Simulation summary

## bare Ru(0001), Ti atom (bonded to 4 O) of intact adsorbed Ti(OiPr)4, coverage 0.63 per nm²
RPBE ΔSCF on r²SCAN+rVV10 geometries results
remark: its lab check passed, but had no case like this; its calibration, in a metal, may not carry over; less sure for a transition metal in a compound
Ti 2p3/2 binding energy (referenced to the Fermi level, calibrated to one measured line): 455.82 eV

## dinickel silicide in Pnma, vacancy-mediated migration of rhodium, at a Ni lattice site with a paired Ni vacancy, cell axes ordered b < a < c, rich limits bounded by the pure elements or by spontaneously forming vacancies, no competing compounds included
RPBE on r²SCAN geometries results
remark: the same calculation in r2SCAN missed its lab check; diffusion in real samples may be far faster
activation energy of diffusion with equilibrium vacancies, Ni-rich: 2.15 eV
activation energy of diffusion with equilibrium vacancies, Si-rich: 1.38 eV

## Cu3Al in Pmmn, free-standing 0.89 nm thick (001) film, with the a axis shorter than b, 8 atomic layers, both faces Al/Cu-terminated and cut 0.77 Å above the next Cu layer, 300 K, current along [010]
r2SCAN meta-GGA results
remark: not checked against measurements
ballistic conductance per unit width G/W: 9.63 G₀/nm
Sharvin conductance per unit area: 0.834 ×10¹⁵ S/m²
ballistic G/A as a fraction of the bulk value: 0.885
CRTA conductivity divided by the bulk value at identical τ: 0.856

## NH3-facilitated splitting of the Si–N linkage of Si(NH2)F2-N(SiH3)2 (a molecular model of silicon nitride) by water in aqueous media, extra explicit waters: 3, etchant: 1 M, mechanism: associative
LC-ωPBE-D3(BJ)/SMD//B3LYP-D4 results
remark: this method missed its lab check; ωB97M-V's Si-N barriers are far below those from measured etch rates
ΔG‡(25 °C, largest rise from reactants or any earlier minimum): 35.4 kJ mol⁻¹
lg(k/s⁻¹) per bond from Eyring theory at 25 °C and c(etchant) = 1 mol/L: 6.6